Task: estimate the rVV10 result for C₅H₇F₂N₅ (Pnma).
Answer: cell volume per atom 9 Å^3/atom

Q: What does BEEF-vdW give for SnZr₂Se₆ (C2/m)?
A: The cell volume per atom is 29 Å^3/atom.

Task: estimate the DFT-PBEsol result for Pd₂Co (Immm) (spins parallel).
Answer: electronic density of states near the Fermi level (within about 0.4 eV) 1.124 states/eV per atom, spin polarization ratio near the Fermi energy -64.51 % and largest atomic spin magnetic moment 2.009 μ_B

Task: estimate the MACE-MPA-0 (machine-learned potential) result for PbZnOTe (P63mc).
Answer: c44 12.10 GPa, ν (Hill average) 0.336, polycrystalline longitudinal sound velocity 2.950 km s⁻¹, shear sound speed (polycrystalline) 1.465 km s⁻¹ and elastic Debye temperature θD 168.6 K